Computed values

According to transition-state theory on HSE06-D3(BJ)//r²SCAN+rVV10 with a CCSD(T) cluster correction, the reaction O-H* + O-PO(OMe)2* → (O)2PO(OMe)* + MeOH (later ligand exchange; following O-H* + PO(OMe)3 → O-PO(OMe)2* + MeOH; the grafted P is bonded to one O of the surface) on amorphous SiO₂ with a surface OH density of 4.1 nm⁻² (lateral cell size 1.45 nm²) (remark: r2SCAN+rVV10 missed its lab check on barriers; one patch of a glass that a learned potential made) has a log₁₀[k(100 °C)/s⁻¹] for the barrier-crossing step of -21.6, a log₁₀[k(200 °C)/s⁻¹] for the barrier-crossing step of -14.7, a log₁₀[k(300 °C)/s⁻¹] for the barrier-crossing step of -10.1 and a log₁₀[k(400 °C)/s⁻¹] for the barrier-crossing step of -7.0.